First-principles data

dried amorphous SiO2, with strained, exposed Si and 1.4 free OH per nm², N atom (in C2H6N; bonded to 2 C, and to Si of the surface) of reacted ZrCp(NMe2)3 (split into C9H17N2Zr (on O) and C2H6N (on Si)), coverage 0.69 per nm² by PBEsol ΔSCF on r2SCAN+rVV10 geometries (remark: its lab check passed, but had no case like this; one small patch, and a learned potential made the glass; the surface is metastable, as it has a lower form; other products may be lower) → core-level N 1s binding energy (from the vacuum level of the adsorbate-free surface, calibrated to one measured line) 404.27 eV
TiN(111), with a full layer of O in the places of the next N, and H on one O in three, N atom (in C6H19N2Si, which has no bond to the surface; bonded to 2 C and Si) of reacted SiMe2(NMe2)2 (turned into C6H19N2Si (with H from the slab, with no bond to the surface)), coverage 1.08 per nm² by RPBE ΔSCF on r2SCAN+rVV10 geometries (remark: its lab check passed, but had no case like this; an idealized termination; other products may be lower; the hole is probably overscreened in this small cell; a charge-transfer final state, so the main line may lie higher) → core-level N 1s binding energy (from the Fermi level, calibrated to one measured line) 400.56 eV, core-level N 1s binding-energy shift (relative to the substrate's own line) 3.34 eV
pristine (10-10) facet of β-phase Si3N4, surface N atom (bonded to 3 Si; 2.0 Å below the adsorbate-free surface's top heavy atom; N-Si 1.74 to 1.77 Å) beside reacted HfCl4 (split into Cl2Hf (on N and Si) and 2 × Cl (on Si)), adsorption density 0.76 nm⁻² by r2SCAN ΔSCF on r2SCAN+rVV10 geometries (remark: its lab check passed, but had no case like this; other products may be lower) → core-level N 1s binding energy (from the vacuum level of the adsorbate-free surface, calibrated to one measured line) 402.69 eV, core-level N 1s binding-energy shift (relative to the substrate's own line) -0.82 eV, initial-state part of the N 1s shift (relative to the substrate's own line) -0.72 eV, final-state (screening) part of the N 1s shift (relative to the substrate's own line) -0.10 eV
bare amorphous InGaZnO4, N atom (in C6H18N3Si; bonded to 2 C and Si, and to Zn of the surface) of reacted SiH(NMe2)3 (split into C6H18N3Si (on O and Zn) and H (on Ga)), coverage 0.86 per nm² by HSE06 ΔSCF on r2SCAN+rVV10 geometries (remark: its lab check passed, but had no case like this; one small patch, and a learned potential made the glass; other products may be lower) → core-level N 1s binding energy (from the vacuum level of the adsorbate-free surface, calibrated to one measured line) 405.38 eV
clean (001) face of TiSi2 in the C54 structure, N atom (bonded to 2 C, and to Si and Ti of the surface) of intact adsorbed pyridine, adsorption density 0.64 nm⁻² by r2SCAN ΔSCF on r2SCAN+rVV10 geometries (remark: its lab check passed, but had no case like this; the thin slab distorts; the surface is metastable, as it has a lower form) → core-level N 1s binding energy (from the Fermi level, calibrated to one measured line) 398.82 eV
clean (0001) surface of cobalt, N atom (in C6H18N3Si; bonded to 2 C and Si) of reacted SiH(NMe2)3 (split into C6H18N3Si (on Co) and H (on Co)), adsorption density 1.19 nm⁻² by r2SCAN ΔSCF on r2SCAN+rVV10 geometries (remark: its lab check passed, but had no case like this; other products may be lower; the hole is probably overscreened in this small cell) → core-level N 1s binding energy (from the Fermi level, calibrated to one measured line) 398.44 eV
Ru(0001) surface with a monolayer of hydrogen adsorbed at fcc hollow sites, N atom (in C10H31N5Ta, which has no bond to the surface; bonded to H, 2 C and Ta) of reacted Ta(NMe2)5 (turned into C10H31N5Ta (with H from the slab, with no bond to the surface)), adsorption density 0.99 nm⁻² by r2SCAN ΔSCF on r2SCAN+rVV10 geometries (remark: its lab check passed, but had no case like this; other products may be lower; the hole is probably overscreened in this small cell; a charge-transfer final state, so the main line may lie higher) → core-level N 1s binding energy (from the Fermi level, calibrated to one measured line) 400.79 eV
amorphous HfO2 between TaN(001) electrodes with 4.8 more O per nm², N atom (bonded to 2 Ta at 1.98 to 2.04 Å and 1 Hf at 2.08 Å; 1.2 Å from the defect's centre; 1.5 Å into the amorphous HfO2 from the electrode's outer plane) at an O vacancy (2.0 Å into the amorphous HfO2 from the electrode's outer plane) in a stack by LAK ΔSCF on r2SCAN geometries (remark: atoms' shifts narrowly missed their lab check; one small model of the interface; the stack has a lower, rebuilt form; includes a wider rearrangement of the stack; atoms move off their sites; a lower structure may be missing) → core-level N 1s binding energy (from the Fermi level, calibrated to one measured line) 396.12 eV, core-level N 1s binding-energy shift (relative to the mean line inside the electrode without the defect) -1.85 eV